indium pyrosilicate (In<sub>2</sub>Si<sub>2</sub>O<sub>7</sub>) (C2/m); r2SCAN+rVV10; density: 5.05 g cm⁻³; formation energy ΔE<sub>cp</sub> relative to the most competing phases: -27 meV/atom; cohesive energy per atom: 5.73 eV atom⁻¹; vs lab value: density = 5112 kg/m³
Rb<sub>2</sub>Y<sub>2</sub>B<sub>2</sub>TeO<sub>10</sub> (P2<sub>1</sub>/c); r2SCAN; density: 4.89 g cm⁻³; formation energy ΔE<sub>cp</sub> relative to the most competing phases: 16 meV/atom; cohesive energy per atom: 5.71 eV atom⁻¹
TaW<sub>2</sub> (Fmmm); r2SCAN; density: 18.44 g cm⁻³; formation energy ΔE<sub>cp</sub> relative to the most competing phases: 51 meV/atom; cohesive energy per atom: 8.03 eV atom⁻¹; electronic DOS g(E<sub>F</sub>): 0.41 per eV per atom
Gd2HgO4 (P-3m1); r2SCAN; density: 8.31 g cm⁻³; formation energy ΔE<sub>cp</sub> relative to the most competing phases: -38 meV/atom; cohesive energy per atom: 5.65 eV atom⁻¹
HfCrSi (Pnma), non-spin-polarized; r2SCAN; density: 9.56 g cm⁻³; cohesive energy per atom: 5.37 eV atom⁻¹; electronic DOS g(E<sub>F</sub>): 0.459 per eV per atom
LiNb<sub>36</sub>B<sub>24</sub> (P4/m), non-spin-polarized; r2SCAN; density: 7.77 g cm⁻³; cohesive energy per atom: 6.86 eV atom⁻¹; electronic DOS g(E<sub>F</sub>): 0.242 per eV per atom
InGa3N4 (P-43m); r2SCAN; density: 6.39 g cm⁻³; formation energy ΔE<sub>cp</sub> relative to the most competing phases: 55 meV/atom; cohesive energy per atom: 4.22 eV atom⁻¹
Tb<sub>2</sub>PbTe (I4<sub>1</sub>/amd); r2SCANh; density: 8.91 g cm⁻³; formation energy ΔE<sub>cp</sub> relative to the most competing phases: -33 meV/atom
calcium yttrium aluminate (CaYAlO<sub>4</sub>) (I4mm); r2SCAN; density: 4.68 g cm⁻³; formation energy ΔE<sub>cp</sub> relative to the most competing phases: 16 meV/atom; cohesive energy per atom: 6.52 eV atom⁻¹
BaAg<sub>2</sub>Ge<sub>2</sub> (I4/mmm); LDA; density: 7.74 g cm⁻³; formation energy ΔE<sub>cp</sub> relative to the most competing phases: -19 meV/atom; electronic DOS g(E<sub>F</sub>): 0.34 per eV per atom
ZnMoN<sub>2</sub> (P6<sub>3</sub>mc); r2SCAN; density: 7.49 g cm⁻³; formation energy ΔE<sub>cp</sub> relative to the most competing phases: 8 meV/atom; cohesive energy per atom: 4.60 eV atom⁻¹
MgCo7Si16 (Fm-3m); r2SCAN; density: 4.66 g cm⁻³; formation energy ΔE<sub>cp</sub> relative to the most competing phases: 118 meV/atom; cohesive energy per atom: 4.81 eV atom⁻¹; electronic DOS g(E<sub>F</sub>): 0.22 per eV per atom
Ca<sub>8</sub>Nb<sub>7</sub>VO<sub>24</sub>(O<sub>2</sub>)<sub>4</sub> (P1); r2SCAN; density: 3.81 g cm⁻³; formation energy ΔE<sub>cp</sub> relative to the most competing phases: 76 meV/atom; cohesive energy per atom: 6.12 eV atom⁻¹
LiUNbO6 (P21/c); r2SCAN; density: 5.89 g cm⁻³; formation energy ΔE<sub>cp</sub> relative to the most competing phases: -12 meV/atom; cohesive energy per atom: 6.40 eV atom⁻¹
Ag<sub>8</sub>In<sub>7</sub>HfTe<sub>8</sub>Se<sub>8</sub> (C2); r2SCAN+rVV10; density: 5.95 g cm⁻³; formation energy ΔE<sub>cp</sub> relative to the most competing phases: 90 meV/atom; cohesive energy per atom: 3.29 eV atom⁻¹; electronic DOS g(E<sub>F</sub>): 0.15 per eV per atom
SnSi23 (Pm-3n); r2SCAN; density: 2.39 g cm⁻³; formation energy ΔE<sub>cp</sub> relative to the most competing phases: 150 meV/atom; cohesive energy per atom: 4.46 eV atom⁻¹; electronic DOS g(E<sub>F</sub>): 0.19 per eV per atom
Li<sub>2</sub>HgSnSe<sub>4</sub> (Pc); r2SCAN+rVV10; density: 5.18 g cm⁻³; formation energy ΔE<sub>cp</sub> relative to the most competing phases: -10 meV/atom; cohesive energy per atom: 3.07 eV atom⁻¹; vs lab value: Li2HgSnSe4 (Pmn21): density = 5.219 g/cm³ (single crystal, calculated from X-ray cell)
Ta<sub>3</sub>Nb<sub>2</sub>Ru (Imma); r2SCAN; density: 13.42 g cm⁻³; formation energy ΔE<sub>cp</sub> relative to the most competing phases: 14 meV/atom; cohesive energy per atom: 7.38 eV atom⁻¹; electronic DOS g(E<sub>F</sub>): 0.77 per eV per atom
Sr<sub>3</sub>In<sub>8</sub>Sn<sub>3</sub> (Immm); r2SCAN+rVV10; density: 6.42 g cm⁻³; formation energy ΔE<sub>cp</sub> relative to the most competing phases: 31 meV/atom; cohesive energy per atom: 3.07 eV atom⁻¹; electronic DOS g(E<sub>F</sub>): 0.33 per eV per atom
Ca<sub>3</sub>Co<sub>2</sub>O<sub>7</sub> (Cmc2<sub>1</sub>); r2SCAN; density: 4.49 g cm⁻³; formation energy ΔE<sub>cp</sub> relative to the most competing phases: 45 meV/atom; cohesive energy per atom: 5.15 eV atom⁻¹
CaGa<sub>2</sub>As<sub>2</sub>O<sub>7</sub> (R32); r2SCAN+rVV10; density: 4.07 g cm⁻³; formation energy ΔE<sub>cp</sub> relative to the most competing phases: 38 meV/atom; cohesive energy per atom: 4.85 eV atom⁻¹
Ni<sub>2</sub>HfSi (Pnma); PBEsol; density: 10.16 g cm⁻³; formation energy ΔE<sub>cp</sub> relative to the most competing phases: 50 meV/atom; electronic DOS g(E<sub>F</sub>): 0.49 per eV per atom
tolovkite (IrSbS) (P2<sub>1</sub>3); r2SCAN+rVV10; density: 10.37 g cm⁻³; cohesive energy per atom: 5.09 eV atom⁻¹; vs lab value: density = 10.5 g/cm³ (tolovkite, calculated from X-ray cell)
PrNiZn (P-62m); r2SCAN; density: 7.62 g cm⁻³; formation energy ΔE<sub>cp</sub> relative to the most competing phases: 10 meV/atom; electronic DOS g(E<sub>F</sub>): 0.66 per eV per atom